Calculated properties

SevenNet-l3i5 (machine-learned potential) predicts that ZrTiNi2Si2 (space group P-4m2) (remark: without LO-TO splitting) has an ω_max(Γ) of 354 cm-1. PBEsol predicts that Ru3Pt2Ni (space group C2/m) (remark: without LO-TO splitting) has an ω_max(Γ) of 249 cm-1. PET-MAD-S 1.6 (machine-learned potential) predicts that HgZnSSe (space group R3m) (remark: without LO-TO splitting) has an ω_max(Γ) of 291 cm-1. PBEsol predicts that Sc3Li4 (space group I4/mmm) (remark: without LO-TO splitting) has an ω_max(Γ) of 370 cm-1. PET-OMat-S (machine-learned potential) gives Ga2CdMgBa (space group F222) (remark: without LO-TO splitting) an ω_max(Γ) of 214 cm-1. MACE-MPA-0 (machine-learned potential) predicts that Zn2Mg2SSe2Te (space group Amm2) (remark: without LO-TO splitting) has an ω_max(Γ) of 295 cm-1. optPBE-vdW gives BiLiK2 (space group Cmcm) (remark: without LO-TO splitting) an ω_max(Γ) of 418 cm-1. PBEsol gives Ta2HgO6 (space group P4_2/mnm) (remark: without LO-TO splitting) an ω_max(Γ) of 892 cm-1.